Calculated properties

Calculations on the reaction O-La(C5H5)2* + H2O → O-La(C5H5)(OH)* + CpH (co-reactant's ligand exchange; following O-H* + LaCp3 → O-La(C5H5)2* + CpH; the grafted La is bonded to one O and two OH of the surface) on hydroxylated hexagonal La₂O₃(0001) surface with 10.0 OH/nm² (cell cross-section 1.20 nm² parallel to the surface) with r²SCAN+rVV10 (remark: the reference surface relaxed to a lower form; the surface rearranged as it relaxed) yield a d_La-O (new bond, final state) of 2.31 Å.